Simulation summary

nickel monoboride/zinc oxide (0001) contact; r2SCAN with HSE06 band edges (remark: this method failed its lab check); n-SBH -0.55 eV; p-SBH 3.05 eV
VSn2/gallium arsenide (100) contact; r²SCAN; interface energy E_int 0.94 J/m^2